Fe(CO)4(NH3)(g) dissociating to Fe(CO)3(NH3)(g) and CO(g); PBE0-D3(BJ)//ωB97X-D3(BJ) (remark: not checked against measurements; the double hybrid and the other functionals disagree); bond dissociation energy at 0 K 1.11 eV
the gas-phase dissociation Cr(CO)6 → Cr(CO)5 + CO; ωB97M-V//ωB97X-D3(BJ) (remark: not checked against measurements); bond dissociation energy at 0 K 1.64 eV
gas-phase dissociation GeH3(iPr) → GeH2(iPr) + H; CCSD(T)//ωB97X-D3(BJ) (remark: not checked against measurements); bond dissociation energy at 0 K 3.62 eV
dissociation of gaseous ScI into Sc and I atoms; B2GP-PLYP-D3(BJ)//ωB97X-D3(BJ) (remark: not checked against measurements; includes a large, rough spin-orbit shift; a ground state's spin is unsure); bond dissociation energy at 0 K 3.06 eV
gas-phase dissociation AsHEt → AsEt + H; PBE0-D3(BJ)//ωB97X-D3(BJ) (remark: not checked against measurements); bond dissociation energy at 0 K 2.84 eV
vapor-phase elimination of atomic Cl from IrClBr to give IrBr; ωB97M-V//ωB97X-D3(BJ) (remark: not checked against measurements); bond dissociation energy at 0 K 3.87 eV
gas-phase dissociation Al(C5Me5)Me → AlMe + C5Me5; r2SCAN-D4//ωB97X-D3(BJ) (remark: not checked against measurements); bond dissociation energy at 0 K 2.03 eV
Ga(SiH3)3(g) dissociating to Ga(SiH3)2(g) and SiH3(g); B2GP-PLYP-D3(BJ)//ωB97X-D3(BJ) (remark: not checked against measurements); bond dissociation energy at 0 K 2.81 eV
the gas-phase dissociation CoO(OH)2 → Co(OH)2 + O; PBE0-D3(BJ)//ωB97X-D3(BJ) (remark: not checked against measurements); bond dissociation energy at 0 K 2.28 eV
vapor-phase elimination of atomic H from WO2H2 to give WO2H; B2GP-PLYP-D3(BJ)//ωB97X-D3(BJ) (remark: not checked against measurements); bond dissociation energy at 0 K 3.42 eV
HfCl3(NH3)(g) dissociating to HfCl3(g) and NH3(g); PBE0-D3(BJ)//ωB97X-D3(BJ) (remark: not checked against measurements); bond dissociation energy at 0 K 1.01 eV
RuI(CO)2(g) dissociating to RuI(CO)(g) and CO(g); CCSD(T)//ωB97X-D3(BJ) (remark: not checked against measurements; a ground state's spin is unsure); bond dissociation energy at 0 K 2.08 eV
MoO2Cl(NH2)(g) dissociating to MoO2Cl(g) and NH2(g); PBE0-D3(BJ)//ωB97X-D3(BJ) (remark: not checked against measurements); bond dissociation energy at 0 K 3.89 eV
vapor-phase elimination of atomic O from RuO2F2 to give RuOF2; B2GP-PLYP-D3(BJ)//ωB97X-D3(BJ) (remark: not checked against measurements); bond dissociation energy at 0 K 3.96 eV
vapor-phase elimination of atomic Cl from TaHCl3 to give TaHCl2; ωB97M-V//ωB97X-D3(BJ) (remark: not checked against measurements); bond dissociation energy at 0 K 4.60 eV
vapor-phase elimination of atomic Br from AsFBr2 to give AsFBr; CCSD(T)//ωB97X-D3(BJ) (remark: not checked against measurements); bond dissociation energy at 0 K 2.65 eV
gas-phase dissociation Ni(CO)2(thf) → Ni(CO)(thf) + CO, thf: tetrahydrofuran; ωB97M-V//ωB97X-D3(BJ) (remark: not checked against measurements); bond dissociation energy at 0 K 1.14 eV
vapor-phase elimination of atomic Br from CoBr2 to give CoBr; PBE0-D3(BJ)//ωB97X-D3(BJ) (remark: not checked against measurements); bond dissociation energy at 0 K 3.64 eV
gas-phase dissociation MoO(NMe2) → MoO + NMe2; PBE0-D3(BJ)//ωB97X-D3(BJ) (remark: not checked against measurements); bond dissociation energy at 0 K 3.52 eV
the gas-phase dissociation WF6 → WF5 + F; CCSD(T)//ωB97X-D3(BJ) (remark: not checked against measurements; some of this molecule's thresholds have a large triples correction); bond dissociation energy at 0 K 5.01 eV
gas-phase dissociation In(EtCp)Me2 → InMe2 + EtCp; r2SCAN-D4//ωB97X-D3(BJ) (remark: not checked against measurements); bond dissociation energy at 0 K 2.37 eV
vapor-phase elimination of atomic Cl from CuCl2 to give CuCl; CCSD(T)//ωB97X-D3(BJ) (remark: not checked against measurements); bond dissociation energy at 0 K 2.48 eV
gas-phase dissociation InMe(NHtBu) → InMe + NHtBu; ωB97M-V//ωB97X-D3(BJ) (remark: not checked against measurements); bond dissociation energy at 0 K 1.37 eV
vapor-phase elimination of atomic Cl from Si(SiH3)Cl to give Si(SiH3); ωB97M-V//ωB97X-D3(BJ) (remark: not checked against measurements); bond dissociation energy at 0 K 4.40 eV